Computed values

Q: What does PET-OMAD-S (machine-learned potential) give for HfZrAuAg (P4mm, no. 99)?
A: The bulk elastic modulus is 128 GPa.